First-principles data

GFN1-xTB (tight binding) predicts that 2H-SiGe has a bulk modulus B_0 of 76 GPa.